Calculated properties

## Ba3BiCa3GaO2 (P-4m2)
LAK results
remark: doubtful
average DOS within approximately ±0.2 eV of the Fermi level: 0.157 states/eV per atom

## CuIO4 (I-42m)
revPBE+D3(BJ) results
remark: doubtful
average DOS within approximately ±0.2 eV of the Fermi level: 0.285 states/eV per atom

## Ga3In2Sc3 (P-6m2), +2% [0001] uniaxial strain
revPBE results
average DOS within approximately ±0.2 eV of the Fermi level: 0.829 states/eV per atom

## B2Fe2Lu (I4/mmm)
PBEsol results
average DOS within approximately ±0.2 eV of the Fermi level: 0.578 states/eV per atom
DOS spin polarization near EF: -17.45 %
maximum local spin moment: 1.461 Bohr magnetons

## Cu3Au3Sn2 (P-6m2), +1.6% biaxial strain in the (10-10) plane
PW91 results
average DOS within approximately ±0.2 eV of the Fermi level: 0.271 states/eV per atom

## ReRu (R-3m)
LDA results
average DOS within approximately ±0.2 eV of the Fermi level: 0.988 states/eV per atom
avg. Fermi velocity vF: 5.707 10⁵ m/s

## CoMgO2 (P4/mmm)
LDA results
average DOS within approximately ±0.2 eV of the Fermi level: 0.756 states/eV per atom
avg. Fermi velocity vF: 2.571 10⁵ m/s
DOS spin polarization near EF: -74.97 %
maximum local spin moment: 1.322 Bohr magnetons

## rock-salt NbC (Fm-3m)
AM05 results
average DOS within approximately ±0.2 eV of the Fermi level: 0.359 states/eV per atom
avg. Fermi velocity vF: 8.240 10⁵ m/s
VRH shear modulus G: 217.5 GPa
Hill-averaged Young's modulus: 531.7 GPa
elastic stiffness constant C11: 723.7 GPa
elastic stiffness constant C12: 116.9 GPa
lab value: shear modulus 182 GPa, Young's modulus 580 GPa, C11 620 GPa (rock salt, single crystal), C12 200 GPa (rock salt, single crystal)

## Ta2Nb2AsP3 (Pmm2), +1.2% uniaxial strain along [100]
PBE results
remark: doubtful: the k-mesh, or the interpolation on it, may be too coarse
average DOS within approximately ±0.2 eV of the Fermi level: 0.123 states/eV per atom

## ordered Ti0.5Zr0.5N (P4/mmm)
PBEsol results
average DOS within approximately ±0.2 eV of the Fermi level: 0.401 states/eV per atom
avg. Fermi velocity vF: 7.531 10⁵ m/s

## Rh2Sb (Fm-3m)
PBEsol results
average DOS within approximately ±0.2 eV of the Fermi level: 0.419 states/eV per atom
avg. Fermi velocity vF: 6.992 10⁵ m/s
VRH shear modulus G: 55.46 GPa
Hill-averaged Young's modulus: 150.8 GPa
elastic stiffness constant C11: 263.5 GPa
elastic stiffness constant C12: 136.9 GPa

## CNTaW (Pmm2), -1.5% [001] uniaxial strain
WC results
average DOS within approximately ±0.2 eV of the Fermi level: 0.086 states/eV per atom

## ordered Ni2Ge0.5Si0.5 (P-6m2), at 2.5 GPa
PBE results
average DOS within approximately ±0.2 eV of the Fermi level: 0.570 states/eV per atom

## CHf4N4Zr (Imm2), biaxial ε∥ = -0.8%, (001) plane
PBEsol results
average DOS within approximately ±0.2 eV of the Fermi level: 0.278 states/eV per atom
strain energy per atom: 2.779 meV per atom
average in-plane stress (tensile positive): -4.712 GPa

## Co2ScSi2 (I4/mmm)
PBEsol results
average DOS within approximately ±0.2 eV of the Fermi level: 0.528 states/eV per atom

## BiCu6In (Pmm2), biaxial ε∥ = +3.6%, (001) plane
PBE+SOC results
average DOS within approximately ±0.2 eV of the Fermi level: 0.301 states/eV per atom

## AsCaFe2P (I4mm)
LDA results
average DOS within approximately ±0.2 eV of the Fermi level: 0.460 states/eV per atom

## Ta (Im-3m)
WC+SOC results
average DOS within approximately ±0.2 eV of the Fermi level: 1.367 states/eV per atom
avg. Fermi velocity vF: 5.924 10⁵ m/s

## BCoPt (Ima2)
BLYP results
average DOS within approximately ±0.2 eV of the Fermi level: 0.886 states/eV per atom

## CuHfPZr (P21/m)
PBE results
average DOS within approximately ±0.2 eV of the Fermi level: 0.656 states/eV per atom

## CMoNTi (R3m)
PBEsol results
average DOS within approximately ±0.2 eV of the Fermi level: 0.391 states/eV per atom
avg. Fermi velocity vF: 5.302 10⁵ m/s

## rock salt lanthanum arsenide
PBE results
remark: doubtful
average DOS within approximately ±0.2 eV of the Fermi level: 0.103 states/eV per atom

## CaCu2O4Sr (P4/mmm), biaxial ε∥ = +1%, (001) plane
PBE results
average DOS within approximately ±0.2 eV of the Fermi level: 0.193 states/eV per atom
strain energy per atom: 3.026 meV per atom
average in-plane stress (tensile positive): 3.549 GPa

## germanium telluride (F-43m)
AM05 results
average DOS within approximately ±0.2 eV of the Fermi level: 0.169 states/eV per atom
avg. Fermi velocity vF: 3.222 10⁵ m/s